Computed values

LAK on r2SCAN geometries predicts that an In atom (bonded to 4 O; 3.59 Å from the defect) at interstitial H (charge -1; as H on metal; nearest metals In at 1.8 Å, In at 2.3 Å, Ga at 3.2 Å, Zn at 3.5 Å and Ga at 3.5 Å) in low-density a-InGaZnO4 (ρ = 5.53 g/cm³) (remark: such values missed their lab check, which had only other elements; a learned potential made the glass; usually not the lowest form at this charge) has a ¹¹⁵In quadrupolar coupling constant C_Q of 174 MHz.